Within PBEsol, SnGeSi₂O₈ (P1, #1) is found to have a ΔH_mix relative to GeSiO₄ (Cc) and SnSiO₄ (Cc) of 4.147 meV per atom.